First-principles data

Calculations on RbCuS (space group P63/mmc) with DFT-LDA yield a computed band-gap energy of 0.46 eV.
With HISS, we obtain for Mg2CoZnCu2 (space group C2/m) a computed band-gap energy of 0.00 eV.